DFT results

| Crystal | Space group | Functional | Result |
|---|---|---|---|
| magnesium monoiodide | P-3m1, No. 164 | r2SCAN+rVV10 | mass density 3.43 g/cm3; formation energy with respect to competing phases 224 meV/atom; crystal binding energy relative to isolated atoms 2.33 eV per atom |
| NaVN2 | Cmce | DFT-r2SCAN | mass density 2.91 g/cm3; crystal binding energy relative to isolated atoms 4.65 eV per atom |
| GaAs, doped with 10^17.85 cm⁻³ Be, grown at 800 °C with anion share 0.5 | - | VASP (PBEsol with hybrid band edges) | log₁₀(p/cm⁻³) 17.80; log10 of the compensating charge concentration in cm⁻³ 14.22; dopant chemical potential relative to saturation -0.925 eV |
| RbCuSe | P63/mmc | DFT-r2SCAN | atomic volume 26.1 A^3/atom |